Calculated properties

Crystal	Symmetry	Functional	Dimensionless Fröhlich hole–phonon coupling constant	Polaron binding energy for holes [meV]	⟨ħω_LO⟩ [meV]
Sr2GeSe4	P21	r2SCAN+rVV10 and r2SCAN	2.50	54	20